Simulation summary

3R-MoS₂ in R3m by r²SCAN+rVV10 => formation energy -0.99 eV per atom [observed: MoS2 (molybdenite, C7, P63/mmc): formation enthalpy = -276.1 kJ/mol (298.15 K)]